| formula | system | functional | remark | result |
|---|---|---|---|---|
| clean wurtzite ZnO(101̄0) | surface O atom (bonded to H and 3 Zn; level with the adsorbate-free surface's top heavy atom) beside reacted HBr (split into Br (on Zn) and H (on O)), coverage 0.75 × 10¹⁴ cm⁻² | HSE06 ΔSCF on r²SCAN+rVV10 geometries | its lab check passed, but had no case like this; other products may be lower | core-level O 1s binding energy (from the vacuum level of the adsorbate-free surface, calibrated to one measured line) 537.52 eV; core-level O 1s binding-energy shift (relative to the substrate's own line) 2.15 eV |
| Y/Mo co-doped tetragonal ZrO₂ (P42/nmc) with 6.25% Y and 3.12% Mo on the cation sites | fully relaxed Zr₂₉Y₂MoO₆₄ supercell, one special quasi-random structure | LDA | not checked against measurements | mean optical permittivity 5.60 |